DFT results

r²SCAN gives CaCu3Ga2Ru2O12 in C2/m a largest atomic magnetic moment of 1.32 μ_B and a magnetic polarization J of 0.17 T.

r²SCAN gives Li1 Pr1 Pt1 Sn1 in F-43m, no. 216 a V/N of 20 Å³/atom.

the RPA on formation and cohesion (on PBEsol's orbitals) gives SrSn in Cmcm (remark: from white Sn) a compound formation energy from RPA total energies of -0.76 eV atom⁻¹.

r²SCAN predicts that Ra2BaWO6 in Fm-3m has an enthalpy of formation of -2.8 eV atom⁻¹.

r²SCAN predicts that NiPb3 in Cmce has a V/N of 25 Å³/atom.

r²SCAN predicts that P3 S1 U3 in P21/m, no. 11 has a largest atomic magnetic moment of 2.29 μ_B and a spin polarization ratio at the Fermi energy (absolute value) of 60 %.

r²SCAN gives Ga1 Ge3 Zr5 in P63/mcm, no. 193 a total magnetic moment per atom of 0.0 Bohr magnetons per atom.

r²SCAN gives Ba1 O6 Pa2 in I4/mmm, no. 139 an enthalpy of formation of -3.8 eV atom⁻¹.

r²SCAN+U gives Bi1 Fe4 La3 O12 in Pm, no. 6 a total magnetic moment per atom of 0.0 Bohr magnetons per atom.

a test of r²SCAN+U's magnetic order (no splitting calculated) predicts that AgNiFeF6 in P42nm has a mean AM spin splitting at the HSE06 level of 0.000 eV.

r²SCAN predicts that LiSbO3 (lithium antimonate) in R-3, no. 148 (temperature: 300, carriers: electrons, doping: 19) has an electron drift mobility along the second-best axis at T = 300 K from AMSET of 109 cm²/(V s), a fraction of electron scattering due to polar phonons in the pure crystal at 300 K of 94 %, an AMSET-calculated mobility at 300 K for an electron concentration of 10¹⁹ cm⁻³ of 73 cm²/(V s), an electrical conductivity at an electron concentration of 10¹⁹ cm⁻³ and 300 K (AMSET) of 116 S/cm, a zT_max (n-type, 300 K, assumed κ_lat) of 0.09 and an electron DP constant of 5.1 eV.

r²SCAN predicts that Ga1 Mg1 Rh1 in Pnma, no. 62 (spin polarization neglected) has an enthalpy of formation of -0.6 eV atom⁻¹.

r²SCAN+U+rVV10 gives CoO2 (cobalt dioxide) in I-42d, no. 122 a total magnetic moment per atom of 0.0 Bohr magnetons per atom.

r²SCAN+U gives B1 Mn1 O3 in Pnma, no. 62 a current spin polarization P (maximized over direction) of 0.0 %, a maximum altermagnetic splitting ΔE_max of 0.00 eV, a mean altermagnetic band splitting of 0.000 eV and an energy by which the lowest altermagnetic ordering is favored over its best non-AM competitor of -5.1 meV per magnetic atom.

GGA-PBE predicts that Na4 O5 W1 in C2/c, no. 15 has a crystallographic density Dx of 4.45 g/cm³, a formation energy with respect to competing phases of 12 meV per atom and a cohesive energy per atom of 4.80 eV atom⁻¹.

HSE predicts that Ag5 Se3 Tl1 in P4/nbm, no. 125 has a theoretical bandgap of 0.1 eV.